Simulation summary

r2SCAN+rVV10 run on held-flat layered hexagonal Al0.75Sc0.25N with 6.25% O substituting on the anion sublattice and 2.08% charge-compensating vacancies on the cation sublattice, lattice-matched in plane to wurtzite (0001), biaxially strained by -3%, one SQS supercell (Al35Sc12N45O3) (remark: not checked against measurements) finished: energy relative to the wurtzite film = 508.4 meV per formula unit